First-principles data

According to AM05, NiPdCoFe (P2/m, no. 10) (+1% isotropic strain within the (001) plane) has an electronic density of states near the Fermi level (within about 0.2 eV) of 0.977 states/eV per atom, an average band velocity magnitude at EF of 3.056 10⁵ m/s, a spin polarization near EF of -69.50 % and a largest local magnetic moment (spin contribution) of 2.831 Bohr magnetons.

According to WC, ScPdSn (P-62m) (-1% uniaxial strain along [0001]) has an electronic density of states near the Fermi level (within about 0.2 eV) of 0.359 states/eV per atom.

At the HSE06 level, ordered Cd₀.₂₅Hg₀.₇₅S (Pc, no. 7) shows a calculated bandgap of 0.79 eV.

At the PET-OMat-S (machine-learned potential) level, PbRb₂Br₄ (C2/m, no. 12) (remark: doubtful: it relaxed to a cell whose proportions differ from the given one's by over 8%) shows a lowest optical-branch frequency at the BZ center (negative for an imaginary mode) of 35.86 cm^-1.

At the r2SCAN level, MgNi₃ (I4/mmm, no. 139) shows a magnetization M of 0.37 μ_B/atom.

According to LDA, IrFeMg (Imma, no. 74) (udud magnetic order) has an electronic density of states near the Fermi level (within about 0.4 eV) of 1.062 states/eV per atom, a largest local magnetic moment (spin contribution) of 1.786 Bohr magnetons and an energy difference E − E(ferromagnetic start) of 62.71 meV per Fe atom.

According to rVV10, Hf4ZrSTe9 (Cm) has an atomic volume of 30.7 Å³ per atom.

According to r2SCAN, Ti2TaNbRu2Al10 (I4/mmm) has a unit-cell parameter a of 5.387 Å, a lattice parameter c of 16.85 Å, a density of 5.716 g/cc and a mean NN distance of 2.690 Å.

According to HSE06, GaNi₅P (P4/mmm, no. 123) has an E_f of -0.48 eV/atom.

At the SevenNet-l3i5 (machine-learned potential) level, Mn6BGe2 (P-62m) (remark: doubtful: it relaxed to a cell whose proportions differ from the given one's by over 8%) shows an E_f of -0.17 eV/atom.

At the r2SCAN level, ordered K₀.₄Na₀.₆Br (C2/m, no. 12) (remark: doubtful) shows a harmonic mean of the directional hole effective masses of 1.381 m_e.

According to PBEsol, RuNi3 (Pm-3m) (on the lattice of RuPd3) has a C12 of 35.28 GPa, a C44 of 51.68 GPa, a largest local magnetic moment (spin contribution) of 1.781 Bohr magnetons, a Voigt-Reuss-Hill Poisson ratio ν_VRH of 0.199, a longitudinal wave speed cL in a polycrystal of 3.711 km s⁻¹ and an isotropic aggregate VS of 2.274 km s⁻¹.

At the r2SCAN+D3(BJ)-ATM level, PdPt₂Se₆ (P3̄1m, no. 162) shows an electronic density of states near the Fermi level (within about 0.2 eV) of 0.237 states/eV per atom.

At the PBEsol level, AuCo₅ (Cmmm, no. 65) shows a magnetization M of 1.36 μ_B/atom.

At the HSE12s level, W₅Al (C2/m, no. 12) shows a calculated bandgap of 0.00 eV.

According to LDA, Ga₂BPAs₂ (Imm2, no. 44) (+1% isotropic strain within the (001) plane) has a harmonic mean of the directional hole effective masses of 0.176 m_e, an E_strain of 1.864 meV per atom and a mean in-plane stress σ∥ (positive = tensile) of 1.615 GPa.